{"formula": "Pb2GeSi5", "sg": "Cmm2", "xc": "PBE", "volume [Å³ per atom]": 25.4}
{"formula": "magnesium zinc sulfide Mg6ZnS7", "sg": "R-3m", "case": "uniaxial strain ε = +1.5% along [0001]", "xc": "MACE-MPA-0 (machine-learned potential)", "volume [Å³ per atom]": 17.7}
{"formula": "FeB-type TiSi", "sg": "Pnma", "case": "+3% equibiaxial strain in (010)", "xc": "MACE-MPA-0 (machine-learned potential)", "volume [Å³ per atom]": 15.3}
{"formula": "InAl2BP4", "sg": "P3m1", "xc": "PBEsol", "volume [Å³ per atom]": 19.4}
{"formula": "Ru2GeO", "sg": "P-6m2", "xc": "PBEsol", "volume [Å³ per atom]": 12.2}
{"formula": "Sr4VMn2O10", "sg": "I4/mmm", "xc": "PBE+U", "volume [Å³ per atom]": 12.6}
{"formula": "intermetallic Mo6PtAl", "sg": "Pm-3", "case": "uniaxial strain ε = -3% along [110]", "xc": "PET-OMat-S (machine-learned potential)", "volume [Å³ per atom]": 15.4}
{"formula": "SiGe5P8", "sg": "Pm", "case": "at 2 GPa", "xc": "r2SCAN", "volume [Å³ per atom]": 22.1}